We ran r2SCAN on ScAgC in C2/m and found that its density is 5.59 g/cm^3, its signed distance to the hull of all other phases (positive above) is 197 meV per atom, its E_coh is 5.04 eV per atom and its DOS(E_F) is 0.33 per eV per atom.
We ran r2SCAN on Ba2NiAlN3 in P-1 and found that its density is 5.01 g/cm^3, its signed distance to the hull of all other phases (positive above) is 69 meV per atom and its E_coh is 4.66 eV per atom.
When Sc₂Sn₃N₄ in P2₁/m is calculated with r2SCAN+rVV10, the density is 6.16 g/cm^3, the signed distance to the hull of all other phases (positive above) is 113 meV per atom, the E_coh is 5.12 eV per atom and the DOS(E_F) is 0.10 per eV per atom.
When Ag₄WTe₄ in P4̄3m is calculated with r2SCAN+rVV10, the density is 7.20 g/cm^3, the signed distance to the hull of all other phases (positive above) is 311 meV per atom, the E_coh is 3.24 eV per atom and the DOS(E_F) is 0.45 per eV per atom.
When KSrAs in P4/nmm is calculated with r2SCAN, the density is 2.93 g/cm^3, the signed distance to the hull of all other phases (positive above) is 49 meV per atom and the E_coh is 2.80 eV per atom.
We ran r2SCAN+rVV10 on V₃Te₂Se in Pbcm and found that its density is 6.39 g/cm^3, its signed distance to the hull of all other phases (positive above) is 19 meV per atom and its E_coh is 4.51 eV per atom.
When Al₄C₇ in R3̄m (spin polarisation off) is calculated with r2SCAN+rVV10, the density is 2.47 g/cm^3 and the E_coh is 6.09 eV per atom.
We ran r2SCAN on HgZnSeI₂ in Cm and found that its density is 5.92 g/cm^3, its signed distance to the hull of all other phases (positive above) is 62 meV per atom and its E_coh is 1.89 eV per atom.
When TiCu₃Si₃ in P1̄ is calculated with r2SCAN, the density is 5.93 g/cm^3, the signed distance to the hull of all other phases (positive above) is 29 meV per atom, the E_coh is 4.59 eV per atom and the DOS(E_F) is 0.27 per eV per atom.
When BaCu₃NbO₅ in P1̄ is calculated with r2SCAN, the density is 5.87 g/cm^3, the signed distance to the hull of all other phases (positive above) is 32 meV per atom and the E_coh is 5.39 eV per atom.
When ZnGe2P2 in C2 is calculated with r2SCAN+rVV10, the density is 4.46 g/cm^3, the signed distance to the hull of all other phases (positive above) is 9 meV per atom and the E_coh is 3.59 eV per atom.
We ran r2SCAN+rVV10 on SbAsSe₄ in C2/m and found that its density is 5.40 g/cm^3, its signed distance to the hull of all other phases (positive above) is 43 meV per atom and its E_coh is 2.91 eV per atom.
When V3FeNi2Si3 in Amm2 is calculated with r2SCAN, the density is 6.18 g/cm^3, the signed distance to the hull of all other phases (positive above) is 28 meV per atom, the E_coh is 5.20 eV per atom and the DOS(E_F) is 0.32 per eV per atom.
We ran r2SCAN on ordered MgSn₀.₅Ge₀.₅P₂ in Pc and found that its density is 3.20 g/cm^3, its signed distance to the hull of all other phases (positive above) is 7 meV per atom and its E_coh is 3.42 eV per atom.
When TiRu₂O₆ in P4₂/mnm is calculated with r2SCAN, the density is 6.05 g/cm^3, the signed distance to the hull of all other phases (positive above) is 41 meV per atom and the E_coh is 5.68 eV per atom.
We ran r2SCAN on YScMnNiIr in Pmn21 and found that its density is 8.02 g/cm^3, its signed distance to the hull of all other phases (positive above) is 30 meV per atom, its E_coh is 5.23 eV per atom and its DOS(E_F) is 0.48 per eV per atom.
When Cu₂FeAlTe₄ in P4̄m2 is calculated with r2SCAN+rVV10, the density is 5.65 g/cm^3, the signed distance to the hull of all other phases (positive above) is 46 meV per atom and the E_coh is 3.57 eV per atom.
We ran r2SCAN on RbSnSb in P6₃mc and found that its density is 4.60 g/cm^3, its signed distance to the hull of all other phases (positive above) is -30 meV per atom and its E_coh is 2.60 eV per atom.
When MnCo₂B₂ in Cmmm is calculated with r2SCAN, the density is 6.99 g/cm^3, the signed distance to the hull of all other phases (positive above) is 158 meV per atom, the E_coh is 5.20 eV per atom and the DOS(E_F) is 0.36 per eV per atom.
We ran r2SCAN on YTiN₂ in P4/nmm and found that its density is 5.19 g/cm^3, its signed distance to the hull of all other phases (positive above) is 310 meV per atom, its E_coh is 6.24 eV per atom and its DOS(E_F) is 0.54 per eV per atom.
When KBa₁₁Ti₉V₃N₂₄ in Cmm2 is calculated with r2SCAN, the density is 5.44 g/cm^3 and the E_coh is 5.46 eV per atom.
When ZnBeWMoN₄ in P3m1 is calculated with r2SCAN, the density is 8.83 g/cm^3, the signed distance to the hull of all other phases (positive above) is 37 meV per atom and the E_coh is 5.41 eV per atom.
When Be₁₅Al₄O₂₁ in P31m is calculated with HSE06, the density is 3.05 g/cm^3 and the signed distance to the hull of all other phases (positive above) is 127 meV per atom.
When TlNiO3 in Pnma is calculated with r2SCAN, the density is 9.74 g/cm^3, the E_coh is 3.95 eV per atom and the DOS(E_F) is 0.12 per eV per atom.
When Sc₂Cr₃S₁₂ in C2/m is calculated with r2SCAN, the density is 3.10 g/cm^3, the signed distance to the hull of all other phases (positive above) is 190 meV per atom and the E_coh is 4.10 eV per atom.
When SrCdAlF7 in C2/c is calculated with r2SCAN, the density is 4.77 g/cm^3, the signed distance to the hull of all other phases (positive above) is 17 meV per atom and the E_coh is 4.83 eV per atom.
When TbIrH₃ in Cmcm is calculated with r2SCAN, the density is 11.58 g/cm^3, the signed distance to the hull of all other phases (positive above) is -70 meV per atom and the DOS(E_F) is 0.08 per eV per atom.
When CoSc₂ZrO₆ in Ibca is calculated with r2SCAN+U, the density is 4.68 g/cm^3 and the signed distance to the hull of all other phases (positive above) is 21 meV per atom.
We ran r2SCAN on CaLaNi4Pt6 in P6/mmm and found that its density is 13.19 g/cm^3, its signed distance to the hull of all other phases (positive above) is 34 meV per atom, its E_coh is 5.50 eV per atom and its DOS(E_F) is 0.68 per eV per atom.
When Pd₃AgGe in Pbcm is calculated with r2SCAN, the density is 10.39 g/cm^3, the signed distance to the hull of all other phases (positive above) is 94 meV per atom, the E_coh is 4.08 eV per atom and the DOS(E_F) is 0.32 per eV per atom.
When BaFe4O7 in P63/m is calculated with r2SCAN+U, the density is 4.91 g/cm^3.
When CoNi₂Ge₂ in Pbcm is calculated with r2SCAN, the density is 8.57 g/cm^3, the E_coh is 4.51 eV per atom and the DOS(E_F) is 0.467 per eV per atom.